Within LAK on r²SCAN geometries, Ge (Fd-3m) with Ti on 0.781% of the Ge sites (3.4×10²⁰ cm⁻³) (periodic array of neutral dopants, at the undoped r2SCAN lattice, no spin-orbit coupling, conduction band edge taken at L) (remark: not checked against measurements) is found to have a shift of the valence band edge on doping (aligned at the host's cores) of -0.070 eV, a spectral weight kept by the valence band edge of 93 %, a share of the valence band edge on Ti of 4.1 %, a shift of the conduction band edge on doping (aligned at the host's cores) of 0.029 eV, a spectral weight kept by the conduction band edge of 94 % and a share of the conduction band edge on Ti of 0.3 %.
Within HISS, Sc_Hf-V_O in monoclinic HfO2 (space group P21/c) (on the O site with 3 Hf neighbours at a mean 2.08 Å, net spin 1 μB at charge 0 and 0 μB at charge -1, in a metastable form at charge -1) is found to have a mass-weighted displacement ΔQ between the charge states (0/-1) of 2.74 amu^½ Å and a largest displacement of an atom between the charge states (0/-1) of 0.16 Å.
The reaction HF(g) → HF(surface, split or whole) on 4H-SiC(0001) surface with every top Si atom bearing one H, once 6.1 HF/nm² have been adsorbed (0.98 nm² cell) was studied in RPBE//r²SCAN+rVV10 (remark: r2SCAN+rVV10 missed its lab check on metals; a rebuilt layer, which a real surface needn't reach; on the hexagonally stacked one of this polytype's two terraces), where its mean reaction energy (from zero up to this coverage) equals -0.77 eV and its mean reaction energy (from 4.1 per nm² up to this coverage) equals -0.95 eV.
The reaction S-S + H2O → S-OH + H-S of one molecule with one S-S bond in GeS2 in the amorphous state (at one 2.05 Å bond picked as typical, with the attacked S bonded to 1 S and 1 Ge, and the leaving S to 1 S and 1 Ge at an angle of 101° to the bond) was studied in PBE0-D3(BJ) on r²SCAN+rVV10 geometries (remark: barely checked against measurements; a learned potential made the glass; probably about 0.2 eV too low, to judge by coupled cluster on molecules; the highest of 2 saddles), where its transition-state energy (relative to the free gas and the empty glass) equals 2.82 eV and its activation barrier (from the molecule's lowest state beside the bond) equals 3.13 eV.
An O atom (bonded to 3 In at 2.02 to 2.07 Å) in amorphous In-Zn oxide (In:Zn = 5:1) (defect-free, quenched sample 3) was studied in LAK on r²SCAN geometries (remark: such values missed their lab check; a learned potential made the glass), where its quadrupole coupling C_Q of ¹⁷O equals 4.32 MHz.
Within r²SCAN+rVV10, an adsorbed Zn 4-mer on clean rutile-type TiO2(110) (lowest flat-lying form) (remark: depends on the slab's thickness; the flat form isn't level) is found to have a shortest Zn-Zn distance within the cluster of 2.32 Å, a shortest distance to a surface O atom of 1.94 Å, a net Bader charge on the cluster of 1.56 e, a net Hirshfeld spin moment on the cluster of 0.0 μB and an adhesion energy against the free cluster frozen in this shape (positive if bound) of 4.11 eV.
Within r²SCAN+rVV10, the reaction TiCl4 → TiCl3* + Cl* (dissociative adsorption) on bare TiN(100) (1.16 nm² cell) is found to have a zero-point correction to the adsorption energy before reaction of 0.06 eV.
Within LC-ωPBE-D3(BJ)/SMD//B3LYP-D4, the aqueous reaction HF + SiF3(SiH2F) → SiH3F + SiF4 (undissociated molecules at 1 mol/L in pure water, no explicit solvent) (remark: checked against only a few measurements; the continuum hydrates HF too weakly) is found to have a Gibbs energy of reaction at 25 °C of -132.6 kJ/mol.
Within r²SCAN+rVV10, a wurtzite Al0.67Sc0.33N(0001) film sandwiched between two Al(111) electrodes under short-circuit boundary conditions (8 cation planes thick, ordered alloy with zigzag chains of the rarer cation, fcc Al strained to fit the film, abrupt single-domain model, polarized from bottom to top, with one N vacancy in the layer of cation plane 6 from the bottom, one per 55 Å², neutral cell, planes counted from the interface that the polarization points away from) (remark: not checked against measurements; an electrode reconstructed) is found to have a density of states at the Fermi level in cation plane 1 of 0.043 per eV per cation, a density of states at the Fermi level in cation plane 2 of 0.0052 per eV per cation, a density of states at the Fermi level in cation plane 3 of 0.0011 per eV per cation, a density of states at the Fermi level in cation plane 4 of 0.00061 per eV per cation, a density of states at the Fermi level in cation plane 5 of 0.00090 per eV per cation and a density of states at the Fermi level in cation plane 6 of 0.0036 per eV per cation.
The band of the antisymmetric deformation of CH3 bonded to Si (6 modes per cell) at the reacting site after the step SiMe3(NMe2) → SiMe3* + NMe2* on bare GaN(10-10) surface (1.0 nm² cell) was studied in rev-vdW-DF2 (remark: not checked against measurements; the product may have lower forms), where its infrared intensity (per cell, field normal to the surface) equals 6.7 km/mol.
Within PBEsol, a single S adatom on Al(100) (remark: the same calculation in r2SCAN+rVV10 missed its lab check on barriers) is found to have a hopping diffusion barrier in the easiest direction of 0.228 eV.
Within r²SCAN+rVV10, the NiAl(110)-supported Pd_3 cluster (bare support) (lowest flat-lying form) is found to have a shortest Pd-Pd distance within the cluster of 2.81 Å, a shortest distance to a surface Al atom of 2.40 Å, a net Bader charge on the cluster of -2.58 e, a net Hirshfeld spin moment on the cluster of 0.0 μB and an adhesion energy against the free cluster frozen in this shape (positive if bound) of 10.68 eV.
Within r²SCAN + T-matrix and Boltzmann transport, S on Sb's site in zinc-blende GaSb (space group F-43m) (charge +1, no free-carrier scattering, 1e20 defects/cm³) (remark: this method missed its lab check on dopants that give free carriers; the defect's scattering is probably a little low) is found to have a lattice thermal conductivity at 300 K (free paths limited by boundaries to 20 nm) of 3.84 W/(m K), a lattice thermal conductivity at 300 K (free paths limited by boundaries to 100 nm) of 8.21 W/(m K) and a lattice thermal conductivity at 300 K (free paths limited by boundaries to 1000 nm) of 16.7 W/(m K).
An O atom (bonded to C, and to Pd of the surface; accepting an H bond from O) of intact adsorbed hexafluoroacetylacetone (enol) on bare Pd(111) (coverage 0.95 per nm²) was studied in r²SCAN ΔSCF on r²SCAN+rVV10 geometries (remark: not checked against measurements), where its core-level O 1s binding-energy shift (relative to O bonded to C in gaseous Hhfac, after adding the adsorbate-free surface's work function) equals -3.37 eV, its initial-state part of the O 1s shift (relative to O bonded to C in gaseous Hhfac, after adding the adsorbate-free surface's work function) equals -0.17 eV and its final-state (screening) part of the O 1s shift (relative to O bonded to C in gaseous Hhfac, after adding the adsorbate-free surface's work function) equals -3.20 eV.
N replacing O near the interface between an Al2O3 overlayer and Al0.25Ga0.75N(0001) (1.7 Å into the amorphous Al2O3 from interface 2, the N face, (000-1), of Al0.25Ga0.75N against Al2O3, at a site bonded to 3 Al) was studied in HSE06 (remark: one site in one model; a metastable level; includes a wider rearrangement of the stack; not converged with the cell's size; this method missed its lab check), where its transition level above valence band of Al0.25Ga0.75N (+2/+1) equals 1.15 eV, its transition level below conduction band of Al0.25Ga0.75N (+2/+1) equals 2.57 eV, its transition level above valence band of amorphous Al2O3 (+2/+1) equals 2.04 eV and its transition level below conduction band of amorphous Al2O3 (+2/+1) equals 3.40 eV.
The Cr_i defect in Pb2ZrTiO6 (space group R3m) (with the pure elements as reservoirs) was studied in HSE06 (remark: a lower state may be missing; a hybrid suits this metal reservoir poorly; not checked against measurements), where its formation energy with Fermi level at valence band top (charge 0) equals 1.89 eV.
Within LAK on r²SCAN geometries, orthorhombic MgZnO2 (Pmc2₁) doped with Mo at 3.12% of the Zn sites, i.e. 6.6×10²⁰ Mo per cm³ (ordered alloy, periodic array of neutral dopants, at the undoped r2SCAN lattice, site symmetry 1, no spin-orbit coupling) (remark: not checked against measurements; another form is close in energy, and other methods may prefer it) is found to have a calculated mean energy of the lowest majority-spin Mo d level in the gap (above the valence band edge) of 1.53 eV, a calculated bottom of the lowest majority-spin Mo d level in the gap (above the valence band edge) of 1.43 eV, a calculated top of the lowest majority-spin Mo d level in the gap (above the valence band edge) of 1.63 eV, a filling of the lowest majority-spin Mo d level in the gap of 100 % and a share on Mo of the lowest majority-spin Mo d level in the gap of 77 %.
wurtzite-type GaN with iron substituted on 16.7% of the cation sites (stress-free, one quasi-random Ga40Fe8N48 cell) was studied in r²SCAN+rVV10 (remark: an electronic state is unsure), where its mean Born effective charge of Ga (perpendicular to c) equals 2.70 e, its mean Born effective charge of Ga (along c) equals 2.83 e, its mean Born effective charge of Fe (perpendicular to c) equals 2.36 e, its mean Born effective charge of Fe (along c) equals 2.62 e, its mean Born effective charge of N (perpendicular to c) equals -2.64 e and its mean Born effective charge of N (along c) equals -2.79 e.
The reaction PH3(g) + Cl* → PH2* + HCl(g) (exchange with a surface group; the molecule's H atom bonds to the surface group's Cl atom, and the rest of the molecule stays on the surface) at a surface Ga atom on otherwise clean GaAs(111)A-2x2 (a neighbouring As bears H, 1.66 nm² cell) was studied in rev-vdW-DF2//r²SCAN+rVV10 (remark: not checked against measurements), where its adsorption energy before reaction (negative if bound) equals -0.59 eV, its reaction energy (from the separated reactants to the separated products) equals 1.12 eV, its reaction energy (from the separated reactants to the adsorbed products, before desorption) equals 0.78 eV and its desorption energy of the gaseous product equals 0.35 eV.
Interstitial Au in IrSi (space group Pnma) was studied in r2SCAN (remark: not checked against measurements; it pushes an atom of Ir off its site), where its solution energy (against bulk Au) equals 2.79 eV.
Within r²SCAN+rVV10, non-polar orthorhombic (Pbcn) Hf0.5Zr0.5O2 with Se on 1.56% of the anion sites (stress-free, one quasi-random Hf16Zr16O63Se cell) (remark: not checked against measurements) is found to have a shortest edge of the pseudocubic cell of 4.990 Å, a middle edge of the pseudocubic cell of 5.211 Å and a longest edge of the pseudocubic cell of 5.675 Å.
Si–O bond cleavage in Si(OH)3-OSi(OH)3 (a cluster model of SiO2) by HF in aqueous solution (6 further explicit waters, etchant at 1 mol/L, associative path) was studied in ωB97M-V/SMD//B3LYP-D4 (remark: this method missed its lab check), where its Gibbs energy barrier at 25 °C (largest rise from the reactants or any minimum reached first) equals 44.5 kJ/mol, its log10 of the Eyring rate per bond in s⁻¹ (25 °C, 1 mol/L of etchant) equals 5.0 and its log10 of the second-order Eyring rate constant per bond in L mol⁻¹ s⁻¹ (25 °C, dilute limit) equals 5.0.
Within r²SCAN+rVV10, a C atom (in C3H9Si; bonded to 3 H and Si; C-Si 1.88 Å) of reacted SiMe3Cl (split into C3H9Si (on O) and Cl (on Y)) on bixbyite-phase Y2O3(111) after hydroxylation, with 3.1 OH/nm² in bridging positions (coverage 0.52 per nm²) (remark: other products may be lower) is found to have a shortest bond length C-H of 1.09 Å, a longest bond length C-H of 1.10 Å and a height above the adsorbate-free surface's top heavy atom of 2.5 Å.
Within harmonic transition-state theory on RPBE//rev-vdW-DF2, the loss of one H atom from adsorbed CH3CH2CHC to the Al/Ru-terminated RuAl(110) surface, leaving CH3CHCHC* and H* is found to have a log10 of the forward rate constant in s⁻¹ (200 °C) of 4.8, a log10 of the forward rate constant in s⁻¹ (300 °C) of 6.1, a log10 of the forward rate constant in s⁻¹ (400 °C) of 7.0 and a log10 of the backward rate constant in s⁻¹ (300 °C, per site at unit coverages) of 4.7.
polar orthorhombic (Pca21) Hf0.5Zr0.5O2 with uncompensated vacancies on 1.56% of the O sites ((111) film at 0% biaxial strain, one quasi-random Hf16Zr16O63 cell, uniform polarization reversal through the tetragonal structure) was studied in r²SCAN+rVV10 (remark: not checked against measurements), where its switching barrier equals 61.1 meV per formula unit, its energy of the reversed state relative to the start, with the dopants left in place equals -0.3 meV per formula unit, its spontaneous polarization (half the charge switched along c) equals 54.7 μC/cm² and its spontaneous polarization (normal to the film) equals 32.0 μC/cm².
Within RPBE, Ti-for-Si substitution at the Σ11 (113)[1-10] symmetric tilt grain boundary in cubic fluorite-type NiSi2 (one solute atom per 0.72 nm²) (remark: not checked against measurements; the cut leaves faces that lie above the crystal's plain ones) is found to have a Rice-Wang change in the work of separation per solute atom (negative if embrittling) (solute left where the cleavage finds it) of 1.84 eV.
The Re_Ga defect in GaP (charge 0, atom: P with 1 Re at 2.29 Å and 3 Ga at 2.38 to 2.39 Å, 2.3 Å from the defect) was studied in r²SCAN ΔSCF (remark: such values missed their lab check, which had only other elements; one k-point can split like atoms by about 0.3 eV), where its core-level P 2p binding-energy shift (relative to the perfect crystal) equals 0.07 eV, its initial-state part of the P 2p shift (relative to the perfect crystal) equals 0.09 eV and its final-state (screening) part of the P 2p shift (relative to the perfect crystal) equals -0.02 eV.
Within PBE0-D3(BJ)/SMD//B3LYP-D4 with 12 explicit outer waters, the cathodic reaction of [TeOF(OH)4]⁻ with 2 H⁺ and 2 e⁻ to give [TeOF(OH)2]⁻ and 2 H2O in aqueous media (remark: the method's mean absolute error on like measurements is 0.19 V; a species may have a lower form) is found to have a standard reduction potential vs SHE of 1.04 V.
An ordered monolayer of the silanetriol C10H7F17O3Si (O-H* + R-Si(OH)3 → O-Si(OH)2R* + H2O, R = 1H,1H,2H,2H-perfluorodecyl) on hydroxylated rutile SnO2(110), with 4.7 terminal OH and 4.7 bridging OH per nm² was studied in optB88-vdW on rev-vdW-DF2 geometries (remark: not checked against measurements; sensitive to the slab's thickness; the silanes aren't cross-linked; a small difference, which magnifies errors), where its reaction energy per added molecule (on going from 2.33 to 3.11 per nm², negative if favourable) equals -2.0 eV.
A loss peak (mostly the antisymmetric Si-O stretch of O bonded to two Si) in the infrared difference spectrum (after less before, reacting groups only, field normal to the surface, 20 cm-1 line width) of the step O-SiH3* + H2O → O-SiH2(OH)* + H2 (earlier: SiH3(NiPr2) binds at O-H and loses NiPr2 as HNiPr2) on α-cristobalite SiO2(101) surface with 4.9 single silanol groups per nm² (1.6 nm² cell) was studied in r²SCAN+rVV10 (remark: such values missed their lab check in r2SCAN+rVV10; the product may have lower forms), where its harmonic wavenumber equals 1158 cm-1.
Within r²SCAN+rVV10//rev-vdW-DF2, CH3N(CH3)CH2CH2* → N(CH3)2* + C2H4* on Al-terminated Ni2Al3(10-11) (remark: not checked against measurements) is found to have a reaction energy (each species adsorbed separately) of -0.80 eV.
NH2 on Rh(111) + 2.5 Me-amd/nm² precoverage (1.57 nm² cell, Me-amd: N,N'-dimethylacetamidinate) was studied in rev-vdW-DF2, where its shortest bond from adsorbate N to surface Rh equals 2.08 Å and its longest N-H bond length within the adsorbate equals 1.03 Å.